[r2SCAN] Sc2Ni6Si, (0001) film, slab thickness of about 11 Å, indexed in the ordered cell, Ni atoms nearest the surface replaced with Pt: E_vac − EF = 4.72 eV
[PBEsol] Fe3Co2Si3 (space group Cmmm, #65): crystal density = 7.315 g/cm³, mean nearest-neighbour distance = 2.371 Å, a = 5.503 Å, b-axis lattice constant = 7.820 Å, unit-cell parameter c = 3.900 Å, mean Fe–neighbor distance (8 nearest neighbors) = 2.394 Å
[r2SCAN] SrWO4 (space group C2/c), Hf substituting for Sr, 1 in 4: calculated maximum bandgap in the neighbourhood of the Fermi energy = 3.289 eV, calculated HOMO-LUMO energy gap ΔEHL = 0.044 eV
[PBEsol+DMFT] hexagonal MnCoGe (space group P63/mmc, #194): max. long-lived d moment (PM state) = 3.138 μ_B, largest instantaneous d-electron local moment = 3.380 μ_B